| compound | theory | remark | result |
|---|---|---|---|
| Pnma YAlO3(110) on P63/mmc Co(10-11) | r2SCAN+rVV10 | an idealized interface; this method failed its lab check | inverse interface capacitance with frozen ions 0.5 m²/F; added equivalent oxide thickness with frozen ions 0.2 Å |
| Fmmm Rb2P3(111) on P42/mnm MnO2(110) | r2SCAN+rVV10 with HSE06 band edges | - | valence offset (film less substrate) 1.21 eV; conduction offset (film less substrate) 0.79 eV |
| Be on AlSb(001) | r2SCAN with HSE06 band edges | this method failed a lab check: a barrier's change between two contacts on one III–V crystal; this method failed a lab check: a barrier's change between two nitrides or other such compounds on Si or Ge | electron barrier 0.99 eV; hole barrier 0.58 eV |
| 1L-SnSe in contact with Pt(110) | r2SCAN+rVV10 | the sheet didn't stay whole | unrelaxed work of separation 3.265 J/m²; spacing 1.648 Å; work function of the contact 5.396 eV; change of vacuum level on adding the sheet -1.259 eV |
| R32 Ni3Se2(10-11) on I-42d MgSiAs2(001) | r2SCAN+rVV10 with HSE06 band edges | this method failed a lab check: a barrier's change between two metals on one substrate | electron barrier 1.26 eV; hole barrier 0.50 eV |
| F-43m BAs(110) on F-43m AlAs(110) | r2SCAN+rVV10 | - | work of separation 1.18 J/m²; shortest distance across 2.14 Å; interface dipole 0.32 eV |
| I-4 Ni3P(110) on P42/mnm RuO2(110) | r2SCAN+rVV10 | - | work of separation 1.61 J/m²; shortest distance across 1.69 Å; contact potential -0.61 eV |
| TiPt8/In2AsP(001) contact | r2SCAN | - | interface energy 0.12 J/m² |
| a-Hf0.7Al0.3O1.35N0.34/GaN | r2SCAN with hybrid band edges | a learned potential made the glass; this method failed a lab check: barrier for electrons | electron barrier 1.656 eV |
| Pbcn Mo2C(010) on P-1 HfZrO4(101) [baddeleyite (-101)] | r2SCAN+rVV10 | - | shortest distance across 2.00 Å; interface dipole 1.27 eV |
| film of BeTe(110) on CdSnP2(110) | r2SCAN+rVV10 | not checked against measurements | valence offset (film less substrate) 0.08 eV; conduction offset (film less substrate) 1.28 eV |
| TiH2/diamond(100) contact | r2SCAN | - | interface energy 3.05 J/m² |
| Fe(110) on SrO(001) (rock salt structure) | r2SCAN+rVV10 with HSE06 band edges | - | electron barrier 1.89 eV |
| ZrRh3(100)/Bi2MoO6(110) interface | r2SCAN+rVV10 | this method failed a lab check: work of separation | work of separation 1.96 J/m² |
| AlAs1−xSbx (x = 0.5)–In0.125Al0.875As0.5Sb0.5 heterointerface on a (001) AlAs0.5Sb0.5 substrate | HSE06 + SOC | - | electron barrier from the first layer into the second 0.087 eV; hole barrier from the first layer into the second -0.092 eV; computed first layer's gap 1.565 eV; computed second layer's gap 1.560 eV |
| NbIr/β-Ga2O3(100) contact | r2SCAN | - | interface energy -0.39 J/m² |
| Dy/BAs(001) contact | r2SCAN with HSE06 band edges | this method failed a lab check: a barrier's change between two contacts on one III–V crystal; this method failed a lab check: a barrier's change between two nitrides or other such compounds on Si or Ge; 4f levels left out | electron barrier 0.91 eV; hole barrier 0.86 eV |
| film of AlN(11-20) on Ca2Ta2O7(100) | r2SCAN+rVV10 with HSE06 band edges | - | valence offset (film less substrate) -0.59 eV; conduction offset (film less substrate) 1.34 eV |
| NiSb/Ge(100) contact | r2SCAN | - | interface energy 0.68 J/m² |
| Si1−xGex (x = 0.5)–Si1−xSnx (x = 0.125) heterointerface on a (001) Si0.125Ge0.875 substrate | HSE06 + SOC | - | electron barrier from the first layer into the second -0.154 eV; hole barrier from the first layer into the second 0.109 eV; computed first layer's gap 0.747 eV; computed second layer's gap 0.703 eV |
| PtGe2/H-terminated diamond(110) contact | r2SCAN with HSE06 band edges | this method failed its lab check | electron barrier 4.95 eV; hole barrier 0.35 eV |
| a-Be0.8Al0.2O1.1/InGaAs2 | r2SCAN with hybrid band edges | a learned potential made the glass; this method failed its lab check | electron barrier 3.796 eV; hole barrier 3.685 eV |
| Ni2B/F-terminated diamond(111) contact | r2SCAN | - | interface energy -3.06 J/m² |
| hexagonal La(0001)/YPt3(111) interface | r2SCAN+rVV10 | - | work of separation 3.30 J/m²; shortest distance across 2.69 Å; contact potential -1.00 eV |
| CaF2(111)/hexagonal MoS2(0001) interface | r2SCAN+rVV10 | - | work of separation 0.25 J/m²; shortest distance across 3.01 Å; interface dipole 0.13 eV |
| ZrSi2(001)/SrMg2Sb2(10-11) interface | r2SCAN+rVV10 | this method failed a lab check: work of separation | work of separation 0.90 J/m² |
| monoclinic MoO2(10-1)/rhombohedral LaAlO3(0001) interface | r2SCAN+rVV10 | this method failed a lab check: work of separation | work of separation 2.67 J/m² |
| Ta2B(101)/TiO2(100) [P4_2/mnm] interface | r2SCAN+rVV10 | - | shortest distance across 1.92 Å; interface dipole -1.79 eV |
| YNi2(100)/SrO(100) interface | r2SCAN+rVV10 | this method failed a lab check: work of separation | work of separation 1.35 J/m² |
| IrGa/GaN(000-1) contact | r2SCAN with HSE06 band edges | this method failed its lab check | electron barrier 1.21 eV; hole barrier 1.94 eV |
| rhombohedral trifluoride-structured AlF3(10−10)/Cr(110) interface | r2SCAN+rVV10 | - | spacing 1.79 Å |
| I4/m Ti4O5(001) on P-4m2 InGaSb2(100) [zincblende (110)] | r2SCAN+rVV10 | - | shortest distance across 2.62 Å; interface dipole -2.42 eV |